compound; space group; theory; remark; result
YScAl2N4; R3m; DFT-PBEsol; -; "stiffness matrix element C33 480.1 GPa; stiffness matrix element C44 137.6 GPa; polycrystalline Poisson's ratio ν (Hill average) 0.237; polycrystalline longitudinal sound velocity 9.016 km s⁻¹; vt (polycrystal) 5.290 km s⁻¹; Debye temperature from elastic wave velocities 797.2 K"
CuAlF6; R-3; DFT-PBEsol; -; "stiffness matrix element C33 142.0 GPa; stiffness matrix element C44 75.04 GPa; polycrystalline Poisson's ratio ν (Hill average) 0.129; polycrystalline longitudinal sound velocity 5.521 km s⁻¹; vt (polycrystal) 3.604 km s⁻¹; Debye temperature from elastic wave velocities 530.9 K"
LaNi4Ge2; I4/mcm; DFT-PBEsol; -; "stiffness matrix element C33 219.7 GPa; stiffness matrix element C44 39.69 GPa; polycrystalline Poisson's ratio ν (Hill average) 0.379; polycrystalline longitudinal sound velocity 4.897 km s⁻¹; vt (polycrystal) 2.160 km s⁻¹; Debye temperature from elastic wave velocities 298.5 K"
CdHgGeSiP4; I-4; DFT (r2SCAN); -; "stiffness matrix element C33 108.9 GPa; stiffness matrix element C44 56.35 GPa; mixing energy relative to Cd2GeSiP4 and Hg2GeSiP4 in the I-4 structure -0.013 meV atom⁻¹; polycrystalline Poisson's ratio ν (Hill average) 0.274; polycrystalline longitudinal sound velocity 5.148 km s⁻¹; vt (polycrystal) 2.872 km s⁻¹"
Ir2MgAl; P4/mmm; DFT-PBEsol; -; "stiffness matrix element C33 342.9 GPa; stiffness matrix element C44 130.6 GPa; polycrystalline Poisson's ratio ν (Hill average) 0.259; polycrystalline longitudinal sound velocity 5.282 km s⁻¹; vt (polycrystal) 3.014 km s⁻¹; Debye temperature from elastic wave velocities 415.1 K"
Pd3NiGa4; R3; DFT-PBEsol; -; "stiffness matrix element C33 236.0 GPa; stiffness matrix element C44 56.01 GPa; polycrystalline Poisson's ratio ν (Hill average) 0.335"
HfTa3C2; P-3m1; hybrid DFT (HSE06); -; "stiffness matrix element C33 489.2 GPa; stiffness matrix element C44 132.8 GPa; polycrystalline Poisson's ratio ν (Hill average) 0.220"
LaCoPdP2; P4/nmm; DFT-PBEsol; -; "stiffness matrix element C33 263.9 GPa; stiffness matrix element C44 98.83 GPa; polycrystalline Poisson's ratio ν (Hill average) 0.279; polycrystalline longitudinal sound velocity 5.854 km s⁻¹; vt (polycrystal) 3.240 km s⁻¹; Debye temperature from elastic wave velocities 428.8 K"
SrRhPdP2; I-4m2; DFT-PBEsol; -; "stiffness matrix element C33 215.6 GPa; stiffness matrix element C44 74.07 GPa; polycrystalline Poisson's ratio ν (Hill average) 0.381; polycrystalline longitudinal sound velocity 4.803 km s⁻¹; vt (polycrystal) 2.104 km s⁻¹; Debye temperature from elastic wave velocities 277.3 K"
Mg2Sc2Ir4B; I4/mmm; DFT-PBEsol; -; "stiffness matrix element C33 238.4 GPa; stiffness matrix element C44 31.17 GPa; polycrystalline Poisson's ratio ν (Hill average) 0.348; polycrystalline longitudinal sound velocity 4.572 km s⁻¹; vt (polycrystal) 2.206 km s⁻¹; Debye temperature from elastic wave velocities 299.9 K"
TiNi5Cu2; I4/mmm; DFT-PBEsol; -; "stiffness matrix element C33 255.1 GPa; stiffness matrix element C44 130.2 GPa; polycrystalline Poisson's ratio ν (Hill average) 0.318; polycrystalline longitudinal sound velocity 6.029 km s⁻¹; vt (polycrystal) 3.118 km s⁻¹; Debye temperature from elastic wave velocities 466.6 K"
SrPd2In; R-3m; DFT-PBEsol; -; "stiffness matrix element C33 62.93 GPa; stiffness matrix element C44 17.13 GPa; polycrystalline Poisson's ratio ν (Hill average) 0.291; polycrystalline longitudinal sound velocity 3.479 km s⁻¹; vt (polycrystal) 1.888 km s⁻¹; Debye temperature from elastic wave velocities 219.9 K"
Sc2Ni6Si; P-3m1; DFT-PBEsol; -; "stiffness matrix element C33 254.7 GPa; stiffness matrix element C44 26.51 GPa; polycrystalline Poisson's ratio ν (Hill average) 0.386; polycrystalline longitudinal sound velocity 5.761 km s⁻¹; vt (polycrystal) 2.482 km s⁻¹; Debye temperature from elastic wave velocities 358.3 K"
Cs3RbGd4Se8; R-3m; DFT (r2SCAN); -; "stiffness matrix element C33 70.27 GPa; stiffness matrix element C44 22.36 GPa; ω_max(Γ) of the simulation cell 168.3 cm^-1; highest spin moment of any atom 7.026 μB; mixing energy relative to RbGdSe2 and CsGdSe2 in the R-3m structure 4.292 meV atom⁻¹; polycrystalline Poisson's ratio ν (Hill average) 0.250"
SrIrCoO6; P312; DFT (r2SCAN); -; "stiffness matrix element C33 110.9 GPa; stiffness matrix element C44 36.92 GPa; polycrystalline Poisson's ratio ν (Hill average) 0.322; polycrystalline longitudinal sound velocity 5.185 km s⁻¹; vt (polycrystal) 2.656 km s⁻¹; Debye temperature from elastic wave velocities 377.1 K"
MgTiAu4; P4/mmm; DFT-PBEsol; -; "stiffness matrix element C33 230.1 GPa; stiffness matrix element C44 64.98 GPa; polycrystalline Poisson's ratio ν (Hill average) 0.408"
HfAuAg; P4/nmm; DFT-PBEsol; -; "stiffness matrix element C33 195.9 GPa; stiffness matrix element C44 71.54 GPa; polycrystalline Poisson's ratio ν (Hill average) 0.331; polycrystalline longitudinal sound velocity 3.818 km s⁻¹; vt (polycrystal) 1.918 km s⁻¹; Debye temperature from elastic wave velocities 243.5 K"
BaPdAlSi2; I-4m2; DFT-PBEsol; -; "stiffness matrix element C33 143.1 GPa; stiffness matrix element C44 61.54 GPa; polycrystalline Poisson's ratio ν (Hill average) 0.257; polycrystalline longitudinal sound velocity 5.290 km s⁻¹; vt (polycrystal) 3.026 km s⁻¹; Debye temperature from elastic wave velocities 371.9 K"
SrCoO6At; P312; DFT-PBEsol; -; "stiffness matrix element C33 112.2 GPa; stiffness matrix element C44 41.54 GPa; polycrystalline Poisson's ratio ν (Hill average) 0.298; polycrystalline longitudinal sound velocity 5.178 km s⁻¹; vt (polycrystal) 2.780 km s⁻¹; Debye temperature from elastic wave velocities 384.7 K"
Sc3SnO; P4/mbm; DFT-PBEsol; -; "stiffness matrix element C33 111.6 GPa; stiffness matrix element C44 45.12 GPa; polycrystalline Poisson's ratio ν (Hill average) 0.329; polycrystalline longitudinal sound velocity 5.493 km s⁻¹; vt (polycrystal) 2.775 km s⁻¹; Debye temperature from elastic wave velocities 360.1 K"
NbMoCr2C2; P4mm; DFT (r2SCAN); -; "stiffness matrix element C33 515.4 GPa; stiffness matrix element C44 137.5 GPa; polycrystalline Poisson's ratio ν (Hill average) 0.259; polycrystalline longitudinal sound velocity 7.964 km s⁻¹; vt (polycrystal) 4.545 km s⁻¹; Debye temperature from elastic wave velocities 671.6 K"
MoPd7; I4/mmm; DFT-PBEsol; -; "stiffness matrix element C33 288.3 GPa; stiffness matrix element C44 107.9 GPa; polycrystalline Poisson's ratio ν (Hill average) 0.327; polycrystalline longitudinal sound velocity 5.256 km s⁻¹; vt (polycrystal) 2.663 km s⁻¹; Debye temperature from elastic wave velocities 363.9 K"
ZrNiGe; P4/nmm; DFT-PBEsol; -; "stiffness matrix element C33 293.5 GPa; stiffness matrix element C44 80.21 GPa; polycrystalline Poisson's ratio ν (Hill average) 0.275; polycrystalline longitudinal sound velocity 5.840 km s⁻¹; vt (polycrystal) 3.252 km s⁻¹; Debye temperature from elastic wave velocities 432.9 K"
Sc2Hf3N4; P-3m1; DFT-PBEsol; -; "stiffness matrix element C33 405.0 GPa; stiffness matrix element C44 88.09 GPa; polycrystalline Poisson's ratio ν (Hill average) 0.264; polycrystalline longitudinal sound velocity 6.053 km s⁻¹; vt (polycrystal) 3.427 km s⁻¹; Debye temperature from elastic wave velocities 488.6 K"
HfNiAuAl; P-3m1; DFT-PBEsol; -; "stiffness matrix element C33 270.1 GPa; stiffness matrix element C44 70.67 GPa; polycrystalline Poisson's ratio ν (Hill average) 0.303; polycrystalline longitudinal sound velocity 4.665 km s⁻¹; vt (polycrystal) 2.478 km s⁻¹; Debye temperature from elastic wave velocities 327.0 K"
TiNi12Sb3; P4/mmm; hybrid DFT (HSE06); -; "stiffness matrix element C33 257.9 GPa; stiffness matrix element C44 80.23 GPa; polycrystalline Poisson's ratio ν (Hill average) 0.340"
Ti4IrCo; P4/mmm; DFT-PBEsol; -; "stiffness matrix element C33 250.2 GPa; stiffness matrix element C44 92.79 GPa; highest spin moment of any atom 0.153 μB; polycrystalline Poisson's ratio ν (Hill average) 0.291; polycrystalline longitudinal sound velocity 5.850 km s⁻¹; vt (polycrystal) 3.175 km s⁻¹"
SrZnGa; P63/mmc; DFT-PBEsol; doubtful: it relaxed to a cell whose proportions differ from the given one's by over 8%; "stiffness matrix element C33 29.76 GPa; stiffness matrix element C44 29.98 GPa; polycrystalline Poisson's ratio ν (Hill average) 0.272; polycrystalline longitudinal sound velocity 3.506 km s⁻¹; vt (polycrystal) 1.964 km s⁻¹; Debye temperature from elastic wave velocities 225.7 K"
Cs2K2ZnBi2; R-3m; DFT-PBEsol; -; "stiffness matrix element C33 27.57 GPa; stiffness matrix element C44 3.42 GPa; ω_max(Γ) of the simulation cell 245.3 cm^-1; polycrystalline Poisson's ratio ν (Hill average) 0.282; polycrystalline longitudinal sound velocity 2.083 km s⁻¹; vt (polycrystal) 1.149 km s⁻¹"
CrRu2Zn; P4/mmm; hybrid DFT (HSE06); -; "stiffness matrix element C33 305.2 GPa; stiffness matrix element C44 128.6 GPa; polycrystalline Poisson's ratio ν (Hill average) 0.303"
CoAl3; P63/mmc; BEEF-vdW; -; "stiffness matrix element C33 282.3 GPa; stiffness matrix element C44 62.00 GPa; polycrystalline Poisson's ratio ν (Hill average) 0.281; polycrystalline longitudinal sound velocity 7.219 km s⁻¹; vt (polycrystal) 3.987 km s⁻¹; Debye temperature from elastic wave velocities 547.6 K"
La5ZnPb3; P63/mcm; DFT (r2SCAN); -; "stiffness matrix element C33 57.58 GPa; stiffness matrix element C44 21.96 GPa; polycrystalline Poisson's ratio ν (Hill average) 0.312; polycrystalline longitudinal sound velocity 3.119 km s⁻¹; vt (polycrystal) 1.629 km s⁻¹; Debye temperature from elastic wave velocities 170.2 K"